Compound	System	Method	Remark	log10 of the prefactor of the reaction from the adsorbed state in s⁻¹ at 250 °C	log10 of the rate constant from the adsorbed state in s⁻¹ at 250 °C
TiN(100) (clean surface)	reaction Mo(CO)6 → Mo(CO)5* + CO* at a full inhibitor layer of methanethiol (bound by MeSH → CH3S* + ½ H2; 6.2 per nm²), surface cell area 1.78 nm², p = 10 Pa	transition-state theory on r2SCAN+rVV10	not checked against measurements; from a constrained structure, not a true saddle; with estimated vibrations	10.6	-19.1